Compound, Symmetry, Case, Method, Result
cubic TaRuFe₄, "F4̄3m, cubic", -, TPSS, DOS near E_F (about ±0.2 eV) 1.196 states/eV per atom; spin polarization near the Fermi level -21.37 %; maximum local spin moment 1.950 μB
TiTaInC, P-6m2, -, PBEsol, DOS near E_F (about ±0.2 eV) 0.331 states/eV per atom; Voigt–Reuss–Hill shear modulus 107.5 GPa; E_Hill 265.7 GPa; c11 315.6 GPa; c12 101.3 GPa; c13 97.27 GPa
VPdGa, P-62m, -, optB86b-vdW+SOC, DOS near E_F (about ±0.2 eV) 1.172 states/eV per atom; maximum local spin moment 0.436 μB; maximum absolute local orbital moment 0.001 μB
TaW3Mo4, Pmmm, -0.75% biaxial strain in the (100) plane, HSE06, DOS near E_F (about ±0.2 eV) 0.420 states/eV per atom; avg. in-plane stress (+ = tension) -4.520 GPa
Ta3W2Ti, Cmm2, -, optB88-vdW, DOS near E_F (about ±0.2 eV) 1.190 states/eV per atom
tetragonal Er₂SbO₂, "I4/mmm, tetragonal", using the La₂SbO₂ cell parameters, HSE06, DOS near E_F (about ±0.2 eV) 0.125 states/eV per atom; spin polarization near the Fermi level -0.30 %; maximum local spin moment 2.975 μB
rhombohedral CaNiLiGa, "R3m, rhombohedral", using the SrNiLiGa cell parameters, LDA, DOS near E_F (about ±0.2 eV) 0.662 states/eV per atom
tetragonal Nb₇Mo, "I4/mmm, tetragonal", -, PBEsol, DOS near E_F (about ±0.2 eV) 1.272 states/eV per atom; Voigt–Reuss–Hill shear modulus 26.04 GPa; E_Hill 74.74 GPa; c11 225.3 GPa; c12 208.1 GPa; c13 146.3 GPa